Computed values

Within r2SCAN, the point defect H$_{\mathrm{i}}$ in diamond cubic Si (defect charge of +1) is found to have a d(H–Si) for the 2 closest Si atoms of 1.58 Å and a H–Si distance (3rd to 8th nearest Si atoms) of 3.06 Å.

The point defect H$_{\mathrm{C}}$ in zinc blende SiC (neutral, off-center H, 1 unpaired electron) was studied in PBEsol (remark: from a small supercell, whose images affect the defect strongly), where its length of each of the 2 shortest H–Si contacts, counting neighbors of H and of its unrelaxed position equals 1.64 Å, its k$_{stretch}$(H–Si) for the 2 nearest Si neighbouring H or its starting site equals 3.2 eV/Å², its d(H–Si) for the 3rd–4th closest Si atoms among the neighbours of H and of its original site equals 2.53 Å and its radial force constant for the 3rd to 4th shortest H–Si contacts (counting Si atoms neighbouring H or its unrelaxed site) equals 0.7 eV/Å².